DFT results

- Zr₂ScNaO₆ (I4̄2m, #121): PW91 (remark: doubtful: it includes the strain energy of another functional's geometry) ΔHf -3.16 eV/atom